Crystal  Symmetry  Case  expt.  Theory  Remark  Result
Ti3Nb2Al2  R-3m  -  -  PET-OMat-S (machine-learned potential)  -  shear modulus (Hill average) 49.96 GPa; Young's modulus (Hill average) 131.9 GPa; elastic constant C11 196.6 GPa; elastic constant C12 100.8 GPa; elastic constant C13 69.61 GPa; elastic constant C33 223.9 GPa
Cu6BiSbTe8  Amm2  -  -  r²SCAN  -  computed band gap 0.00 eV
RhPd₄Zn₅(101)  P4/mmm, tetragonal  thickness t = 11.9 Å  -  HISS  -  density of states within about 0.2 eV of the Fermi level 0.235 states/eV per atom
La₃Pt₂Ge₄(010)  C2/m, monoclinic  thickness t = 6.5 Å  -  PBEsol  -  density of states within about 0.2 eV of the Fermi level 0.642 states/eV per atom
Mg₂HgZn₂Se₅  I4̄m2, tetragonal  substitutional arsenic impurity at the selenium site (next to 4 Mg), 1 of 25 replaced  -  r²SCAN+D4  doubtful: it includes the strain energy of another functional's geometry  substitution energy 3.21 eV
BaMg₆Ag₂  P4/mmm, tetragonal  substitutional indium impurity at the magnesium site (site 2 of 3), In doping level: 4.17%  -  vdW-DF-cx  -  density of states within about 0.4 eV of the Fermi level 0.498 states/eV per atom
V₈In  C2/m, monoclinic  -  -  r²SCAN  -  lattice constant a 9.636 Å; lattice constant b 9.127 Å; lattice constant c 3.076 Å; density 6.766 g/cm³; mean distance to the nearest neighbour 2.519 Å; mean distance from In to its 14 nearest neighbours 2.911 Å
Ta₂Se  -  neutral tantalum vacancy (14-fold site) in a sheet, 54-atom simulation cell  -  optB88-vdW  -  work function 4.02 eV
Pb₃Zn₂S₅  Cm, monoclinic  neutral lead vacancy (site 3 of 3), 30-atom simulation cell  -  HSE06  -  computed widest gap near the Fermi level 1.848 eV; computed gap between filled and empty levels 0.000 eV
ZnCd5SnO8  Immm  -  -  SevenNet-l3i5 (machine-learned potential)  doubtful: the cell and its end members may not have kept one structure  energy of mixing from Cd6SnO8 and Zn6SnO8 in the Fm-3m structure 16.41 meV/atom
HfNi₄Si₂  P4₂/mnm, tetragonal  neutral nickel-on-silicon antisite, 28-atom simulation cell  -  PBEsol  -  density of states within about 0.4 eV of the Fermi level 0.759 states/eV per atom
Sr4CaO5  I4/m  (110) surface, 11.3 Å film  -  HSE06  -  electron affinity 0.87 eV
Ag7Al3  P-1  Zn substituting for Al (next to 12 Ag), 1 in 9  -  r²SCAN  doubtful  substitution energy 0.05 eV
MgZn₂Te₃(110)  Cmc2₁, orthorhombic  thickness t = 12.8 Å  -  N12  doubtful: it includes the strain energy of another functional's geometry  surface energy 0.19 J/m²
15R-SiC  R3m  Nb substituting for Si (site 2 of 5), 1 in 20  undoped SiC (15R, R3m): band gap 3.0 eV (indirect)  HSE06  -  computed widest gap near the Fermi level 2.261 eV; computed gap between filled and empty levels 0.000 eV; net spin moment of the cell 0.999 μB; largest spin moment on one atom 0.629 μB
V₂CrCo  P4/mmm, tetragonal  -  -  PBEsol+SOC  -  density of states within about 0.2 eV of the Fermi level 1.028 states/eV per atom; largest spin moment on one atom 0.776 μB; largest orbital moment on one atom, in size 0.030 μB
Cd₃Zn₃SeTe₅  P3m1, trigonal  neutral tellurium-on-zinc antisite (next to 1 Se and 3 Te), pure-element reservoirs, 36-atom supercell  -  PET-OMat-S+D3(BJ) (machine-learned potential)  -  defect formation energy 2.34 eV
La4Ni3PdZn2  Cm  -  -  PBEsol  -  energy of formation -0.42 eV per atom
LaPtBi(112̄0)  P6₃mc, hexagonal  thickness t = 9.4 Å  -  HSE06  -  electron affinity 3.45 eV
Ca₄Mg(110)  P4̄2₁c, tetragonal  thickness t = 5.0 Å  -  HSE06  -  work function 2.69 eV
Ba₅Ag(101)  P4/mmm, tetragonal  thickness t = 8.1 Å  -  r²SCAN  -  work function 2.34 eV
Al  I4/mmm  Mg substituting for Al, 1 in 36  -  SevenNet-0 (machine-learned potential)  -  substitution energy 0.12 eV
alpha-V₂O₅  -  substitutional antimony impurity at the vanadium site, 1 of 8 replaced  undoped V2O5 (orthorhombic, Pmmn): optical gap 2.2 eV (single crystal, optical absorption edge)  HISS  -  computed widest gap near the Fermi level 3.841 eV; computed gap between filled and empty levels 3.841 eV
IrZnGa₄  I4/mcm, tetragonal  neutral hydrogen interstitial defect, pure-element reservoirs, 24-atom supercell  -  HSE06  doubtful: it includes the strain energy of another functional's geometry  defect formation energy 0.29 eV
Ta₂MoMn(110)  P4/mmm, tetragonal  thickness t = 11.0 Å  -  LDA (VWN)  doubtful: it includes the strain energy of another functional's geometry  surface energy 3.10 J/m²
MoN  P3m1, trigonal  substitutional hydrogen impurity at the nitrogen site, 1 of 18 replaced  -  r²SCAN  -  lattice constant a 2.860 Å; lattice constant c 2.831 Å; mean distance from the doped site to its 6 nearest neighbours 2.163 Å; change in volume per atom -0.446 %
In₂Ga₂PSb₃  R3̄m, rhombohedral  neutral indium vacancy, 32-atom simulation cell  -  PBEsol  -  density of states within about 0.4 eV of the Fermi level 0.470 states/eV per atom
In₃N₂As  Cm, monoclinic  neutral indium vacancy (site 6 of 6), pure-element reservoirs, 36-atom supercell  -  r²SCAN  -  defect formation energy 2.14 eV
TiV₂WSi₈  P2, monoclinic  neutral silicon vacancy (site 1 of 8), 36-atom simulation cell  -  r²SCAN+SOC  -  density of states within about 0.4 eV of the Fermi level 0.403 states/eV per atom
Ti2GaC  R-3m  -  -  PET-MAD-S 1.6 (machine-learned potential)  -  volume 13.6 Å³ per atom
Nb₂GaC(112̄0)  R3̄m, rhombohedral  thickness t = 6.2 Å  -  HSE06  -  computed band gap 0.00 eV
Li₂PbGeS₃Se  Cm, monoclinic  -  -  r²SCAN  -  lattice constant a 8.000 Å; lattice constant b 9.237 Å; lattice constant c 6.128 Å